Calculated properties

HfZrN2 (P-6m2), (11-20) surface, 9.4 Å film by DFT-PBE → DOS near EF (about ±0.2 eV) 0.495 states/eV per atom
TiSiGe (1 1 0) surface (F222), 4.2 Å film by optB88-vdW (remark: doubtful: it includes the strain energy of another functional's geometry) → surface energy per unit area 1.67 J m-2
WVN₂ (Pmm2), Nb dopant on a vanadium site, 1 in 8 by DFT-r2SCAN → DOS near EF (about ±0.4 eV) 0.445 states/eV per atom
SnSi2Ge3 (P2), Al substituting for Si (site 1 of 3), 1 in 8 by DFT-PBEsol (remark: doubtful) → energy of substitution 0.15 eV